Simulation summary

Q: What does rVV10 give for a two-dimensional crystal of SnGe3I8 (R-3m) (1 layer)?
A: The mean nearest-neighbor separation is 3.071 Å, the thickness excluding van der Waals radii is 3.660 Å and the lattice parameter a is 8.675 Å.

Task: estimate the PBE result for a (100) film of InBi (about 12 Å thick, with As for the outermost Bi).
Answer: mean nearest-neighbor separation 2.914 Å, thickness excluding van der Waals radii 9.444 Å and substituent–host NN distance in the slab 2.758 Å

Q: What does PBE give for the Bi2NiPd(11-20) surface (P-3m1) (8.5 Å film)?
A: The mean nearest-neighbor separation is 2.680 Å, the slab thickness between the outermost nuclei is 6.404 Å and the minimum interatomic distance is 2.618 Å.

Q: What does PBE+D3(BJ) give for a sheet of ZrTiSe3Te (Pm) (5 layers)?
A: The mean nearest-neighbor separation is 2.618 Å, the thickness excluding van der Waals radii is 28.24 Å and the average interlayer spacing is 6.180 Å.

Q: What does r²SCAN+D3(BJ) give for a two-dimensional crystal of O1-cobalt(IV) oxide (P-3m1) (1 layer)?
A: The mean nearest-neighbor separation is 1.857 Å, the thickness excluding van der Waals radii is 1.873 Å and the lattice parameter a is 2.777 Å.

Q: What does PBE give for the NiPdGe2(100) surface (Pmn2_1) (5.3 Å film)?
A: The mean nearest-neighbor separation is 2.387 Å, the slab thickness between the outermost nuclei is 3.603 Å and the minimum interatomic distance is 2.331 Å.

Q: What does PBEsol give for the VCuOTe(100) surface (P4/nmm) (3.6 Å film)?
A: The mean nearest-neighbor separation is 2.163 Å, the slab thickness between the outermost nuclei is 2.349 Å and the minimum interatomic distance is 1.887 Å.

Q: What does PBE give for the Pd3Fe(110) surface (Pmmm) (4.5 Å film)?
A: The mean nearest-neighbor separation is 2.585 Å, the slab thickness between the outermost nuclei is 2.317 Å and the minimum interatomic distance is 2.508 Å.

Q: What does PBEsol give for the Cd2SSe(11-20) surface (R3m) (6.3 Å film)?
A: The mean nearest-neighbor separation is 2.507 Å, the slab thickness between the outermost nuclei is 4.679 Å and the minimum interatomic distance is 2.454 Å.

Q: What does r2SCAN give for the rutile magnesium difluoride(101) surface (P4_2/mnm) (5.2 Å film)?
A: The mean nearest-neighbor separation is 1.917 Å, the slab thickness between the outermost nuclei is 3.957 Å and the minimum interatomic distance is 1.884 Å.

Task: estimate the r2SCAN result for the (001) surface of SrSi2 (P4132) (4.9 Å film).
Answer: mean nearest-neighbor separation 2.610 Å, slab thickness between the outermost nuclei 3.500 Å and minimum interatomic distance 2.323 Å

Task: estimate the PBE+D3(BJ) result for a sheet of MoSeS (P-3m1) (2 layers).
Answer: mean nearest-neighbor separation 2.446 Å, thickness excluding van der Waals radii 9.540 Å and average interlayer spacing 6.354 Å

Q: What does LDA give for the (100) surface of SiGeN2O (P21) (9.5 Å film)?
A: The mean nearest-neighbor separation is 1.669 Å, the slab thickness between the outermost nuclei is 7.982 Å and the minimum interatomic distance is 1.593 Å.

Task: estimate the PBEsol result for the MoNbAs2(11-20) surface (P-6m2) (7.9 Å film).
Answer: mean nearest-neighbor separation 2.513 Å, slab thickness between the outermost nuclei 7.158 Å and minimum interatomic distance 2.399 Å

Q: What does r2SCAN give for the InAlO3(10-10) surface (P6_3/mmc) (11.4 Å film)?
A: The mean nearest-neighbor separation is 1.909 Å, the slab thickness between the outermost nuclei is 10.52 Å and the minimum interatomic distance is 1.747 Å.

Q: What does LDA give for the GaInO3(0001) surface (R-3) (9.3 Å film)?
A: The mean nearest-neighbor separation is 1.968 Å, the slab thickness between the outermost nuclei is 7.188 Å and the minimum interatomic distance is 1.892 Å.

Q: What does PBEsol give for the (100) surface of HfTiO4 (Pmn21) (7.8 Å film)?
A: The mean nearest-neighbor separation is 1.846 Å, the slab thickness between the outermost nuclei is 6.212 Å and the minimum interatomic distance is 1.785 Å.

Task: estimate the PBEsol result for the (100) surface of PtNi3Al4 (Cmmm) (11.6 Å film).
Answer: mean nearest-neighbor separation 2.468 Å, slab thickness between the outermost nuclei 11.39 Å and minimum interatomic distance 2.422 Å

Q: What does PBEsol give for a sheet of BiSb3Se2S4?
A: The mean nearest-neighbor separation is 2.682 Å, the thickness excluding van der Waals radii is 6.712 Å, the lattice parameter a is 3.933 Å, the b-axis lattice constant is 6.852 Å and the mean separation ⟨d⟩ between sulfur and its 3 closest neighbors is 2.681 Å.

Task: estimate the r2SCAN result for the CuPt-ordered GaInP2(11-20) surface (R3m) (6.0 Å film).
Answer: mean nearest-neighbor separation 2.385 Å, slab thickness between the outermost nuclei 4.606 Å and minimum interatomic distance 2.317 Å

Q: What does r2SCAN give for the BeNaAs(11-20) surface (P6_3/mmc) (3.8 Å film)?
A: The mean nearest-neighbor separation is 2.318 Å, the slab thickness between the outermost nuclei is 2.584 Å and the minimum interatomic distance is 2.069 Å.

Task: estimate the PBEsol result for the (111) surface of L12 Ni3Fe (Pm-3m) (6.0 Å film).
Answer: mean nearest-neighbor separation 2.436 Å, slab thickness between the outermost nuclei 3.986 Å and minimum interatomic distance 2.430 Å

Task: estimate the PBE result for the RuLuS2(11-20) surface (R-3m) (5.8 Å film).
Answer: mean nearest-neighbor separation 2.446 Å, slab thickness between the outermost nuclei 3.850 Å and minimum interatomic distance 2.286 Å

Q: What does PBEsol give for barium metagermanate (P6_3/mmc) (remark: doubtful)?
A: The mean nearest-neighbor separation is 2.113 Å.

Task: estimate the PBE result for the TiHfSi2(010) surface (P2_1/m) (7.4 Å film).
Answer: mean nearest-neighbor separation 2.506 Å, slab thickness between the outermost nuclei 5.781 Å and minimum interatomic distance 2.384 Å

Task: estimate the PBEsol result for the MoTiN(110) surface (I4_1md) (5.9 Å film).
Answer: mean nearest-neighbor separation 1.961 Å, slab thickness between the outermost nuclei 4.472 Å and minimum interatomic distance 1.861 Å

Task: estimate the PBE result for the (11-20) surface of PbSnSTe (R3m) (6.6 Å film).
Answer: mean nearest-neighbor separation 2.742 Å, slab thickness between the outermost nuclei 4.614 Å and minimum interatomic distance 2.554 Å

Task: estimate the PBE result for the α-titanium(0001) surface (P6_3/mmc) (18.6 Å film).
Answer: mean nearest-neighbor separation 2.805 Å, slab thickness between the outermost nuclei 16.04 Å and minimum interatomic distance 2.746 Å

Task: estimate the PBE result for the Pd3Pt2(100) surface (C2/m) (12.1 Å film).
Answer: mean nearest-neighbor separation 2.729 Å, slab thickness between the outermost nuclei 10.98 Å and minimum interatomic distance 2.691 Å

Q: What does PBE give for the GaAl2P2As(010) surface (Imm2) (5.9 Å film)?
A: The mean nearest-neighbor separation is 2.384 Å, the slab thickness between the outermost nuclei is 4.503 Å and the minimum interatomic distance is 2.344 Å.

Q: What does PBE+D3(BJ) give for a two-dimensional crystal of GaInSeTe (R3m) (3 layers)?
A: The mean nearest-neighbor separation is 2.635 Å, the thickness excluding van der Waals radii is 21.94 Å and the average interlayer spacing is 8.355 Å.

Task: estimate the PBE result for the Sn2CuAu(10-10) surface (P-3m1) (14.9 Å film).
Answer: mean nearest-neighbor separation 2.690 Å, slab thickness between the outermost nuclei 13.30 Å and minimum interatomic distance 2.635 Å